DFT results

| Crystal | Symmetry | System | Functional | Result |
|---|---|---|---|---|
| Zr4Ta2BiSb | P4/mmm | 1 + 1 superlattice | SCAN | density of states within about 0.4 eV of the Fermi energy 0.663 states/eV per atom |
| Nb2Pd | I4/mcm | - | DFT-LDA | mean atomic volume 16.7 Å3/atom |